First-principles data

| compound | space group | case | method | result | observed |
|---|---|---|---|---|---|
| Ti$_5$AuZn$_6$ | #71 | - | r2SCAN | net magnetization 0.062 T; electron spin polarisation at ε$_F$ 3 % | - |
| Ti$_3$Ni$_2$Pd$_2$P$_4$ | #6 | - | r2SCAN | R at λ = 450 nm 50 %; R at λ = 550 nm 51 %; R at λ = 633 nm 52 %; R at λ = 650 nm 52 % | - |
| CaZrIr$_2$Al | #119 | 193Ir Mössbauer spectroscopy | r2SCAN | Ir isomer shift relative to Ir metal 2.13 mm/s | - |
| TlZnVF$_6$ | #74 | - | r²SCAN+U | electron effective mass along [100] 38 m_0 | - |
| ZnNa₃B₅O₁₀ | P2₁/c | - | r2SCAN | distance to the convex hull 0.0 meV/atom; cohesive energy of the solid 5.79 eV per atom; crystal density 2.72 g/cc | density 2.668 g/cm³ (calculated from X-ray cell, X-ray diffraction) |
| MgInGaS4 | I-4 | - | HSE06 | calculated band gap 3.34 eV | - |
| HfMnAl | #38 | - | r2SCAN | closest Mn–Mn contact distance 2.46 Å; closest Al–Al contact distance 2.53 Å; NN Mn–Al separation 2.55 Å; NN Hf–Al separation 3.00 Å; NN Hf–Mn separation 3.00 Å | - |
| BaLa$_2$PdO$_5$ | #127 | - | r²SCAN shifted to the HSE06 gap | n(E ⊥ c) at 589 nm 2.20; refractive index along the c axis at 589 nm 2.25 | - |
| CuInGa | Pmmm | - | r2SCAN | ρ × λ (worst axis) 13.4 ×10⁻¹⁶ Ω m² | - |
| CaRh$_6$SiAs$_3$ | #187 | - | r2SCAN | perceptual lightness L* 76; CIE 1976 a* coordinate 2; b* coordinate in CIELAB colour space -2; CIELAB chroma 3 | - |
| Co$_4$B$_6$O$_{13}$ | #217 | - | r²SCAN+U | energy separation to the next valence band of the same spin 0.00 eV | - |
| CaCoGa$_3$ | #107 | - | r2SCAN | total magnetic moment per atom 0.00 μB/atom | - |
| C$_{12}$H$_8$CdN$_8$ | #15 | - | r²SCAN+rVV10 | K/G 2.31; compressional wave velocity 3.57 km s⁻¹; sound velocity v$_T$ (shear mode) 1.87 km s⁻¹; mean sound speed 2.09 km s⁻¹; Debye temperature 285 K; glass limit of κ$_{lat}$ 0.85 W/mK | - |
| Sc$_3$Zn$_3$Al$_2$ | #63 | - | r2SCAN | volume 18.3 Å³ per atom | - |
| CuCo$_2$Se$_4$ | #12 | - | r2SCAN | absolute value of the nuclear quadrupole coupling constant of cobalt 14.7 MHz; maximum cobalt nuclear quadrupole resonance (NQR) frequency 3.08 MHz | - |
| HfZr$_2$NiRu$_2$Al$_3$ | #38 | - | r2SCAN | plasma energy ħω_p 3.26 eV; RMS Fermi velocity 3.34 ×10⁵ m/s; product of resistivity and mean free path 16.7 ×10⁻¹⁶ Ω m²; minimum plasma energy ħω_p 2.19 eV; ω$_p$,max 4.71 eV; electrical resistivity times electron mean free path (ρ·λ) for transport along the best axis 8.08 ×10⁻¹⁶ Ω m² | - |
| ZrTi$_2$Pt$_4$Sb$_4$ | #121 | - | r2SCAN | electron band mass 0.98 m_0 | - |
| YPdP | #194 | - | r2SCAN | DOS at E$_F$ 0.33 per eV per atom | - |
| Y8C3OSe3 | R-3m | - | r2SCAN | formation enthalpy -1.51 eV per atom | - |
| C$_9$H$_6$FeO$_8$ | #2 | - | r²SCAN+rVV10 | electron band mass 42.00 m_0 | - |
| Ba$_6$Rh$_2$Ag | #162 | - | r2SCAN | stiffness matrix element C$_{11}$ 30.4 GPa; stiffness matrix element C$_{12}$ 13.8 GPa; stiffness matrix element C$_{13}$ 10.2 GPa; stiffness matrix element C$_{33}$ 25.5 GPa; stiffness matrix element C$_{44}$ 6.5 GPa; stiffness matrix element C$_{15}$ -1.8 GPa | - |
| Sc$_4$SnGe$_2$ | #122 | - | r2SCAN | 4s orbital population per Ge atom (occupied states) 1.5; centre of gravity of the occupied Ge 4s states with respect to the Fermi energy -8.59 eV; 4p orbital population per Ge atom (occupied states) 3.4; centre of gravity of the occupied Ge 4p states with respect to the Fermi energy -2.38 eV | - |
| Gd2PbAt2 | P-3m1 | - | r²SCAN+rVV10 | electron band mass 0.37 m_0 | - |
| BaAg$_3$ | #62 | - | r2SCAN | calculated band gap 0.00 eV | - |
| Cs$_2$CoI$_4$ | #62 | - | HSE06 | largest sphere-integrated Co moment magnitude 2.59 Bohr magnetons | - |
| NaRuMo$_2$O$_8$ | #12 | - | r²SCAN+U | absolute value of the nuclear quadrupole coupling constant of ruthenium 213 MHz; maximum ruthenium nuclear quadrupole resonance (NQR) frequency 63.8 MHz; EFG tensor eigenvalue V$_{zz}$ for Mo 4.01 ×10²¹ V/m²; EFG asymmetry parameter η at the Mo site 0.47; absolute value of the nuclear quadrupole coupling constant of molybdenum 2.14 MHz; maximum molybdenum nuclear quadrupole resonance (NQR) frequency 0.616 MHz | - |
| Ba2PtAuAs2 | P-6m2 | - | r²SCAN+rVV10 | calculated E$_g$ (with SOC) 0.00 eV | - |
| Rb$_2$AgU$_2$S$_6$ | #12 | - | r²SCAN+rVV10 | volume 28.8 Å³ per atom | - |
| BaV$_2$Cl$_6$ | #162 | - | r²SCAN+U+rVV10 | effective valence band density of states (300 K) 1.6e+21 cm⁻³; energy separation to the next valence band of the same spin 0.00 eV; depth of the opposite-spin valence-band top below the VBM 2.58 eV | - |
| 3R-calcium digermanide | #166 | - | r2SCAN | compression modulus 57 GPa | - |
| Cs$_3$F$_5$ | #43 | - | r2SCAN | formation enthalpy -2.20 eV per atom | - |
| Mn$_5$Ir | #65 | - | r2SCAN | compression modulus 108 GPa | - |